Computed values

According to transition-state theory on ωB97M-V//r2SCAN+rVV10, the reaction triazole* → triazole at a full inhibitor layer of 1,2,4-triazole (bound by triazole + OH* → C2H2N3* + H2O; 2.7 per nm²) on a-Al2O3 with an OH site density of 7.2 sites/nm² (1.11 nm² supercell) (remark: r2SCAN+rVV10 missed its lab check on layers' densities and losses; one patch of a glass that a learned potential made; the slab has a lower form) has a Arrhenius activation energy of desorption of the gaseous product (250 °C) of 1.25 eV and a log10 of the rate constant of desorption of the gaseous product in s⁻¹ (250 °C) of 5.8. According to transition-state theory on rev-vdW-DF2//r2SCAN+rVV10, the reaction [C2H3O2]* + Mo(PhEt)2 → [C2H3O2]Mo(PhEt)* + PhEt (Mo(PhEt)2 = bis(ethylbenzene)molybdenum) at a full inhibitor layer of acetic acid (bound by AcOH + OH* → C2H3O2* + H2O; 3.4 per nm²) on a-SiO2 with an OH site density of 4.1 sites/nm² (supercell area 1.45 nm², p_gas = 10 Pa) (remark: not checked against measurements; one patch of a glass that a learned potential made; the separated products may be too high; the slab has a lower form; with estimated vibrations) has a Arrhenius activation energy of desorption of the gaseous product (250 °C) of 0.36 eV and a log10 of the rate constant of desorption of the gaseous product in s⁻¹ (250 °C) of 12.8.